Computed values

Ga3AlPSb3 (#8); mBEEF; calculated smallest direct gap: 0.431 eV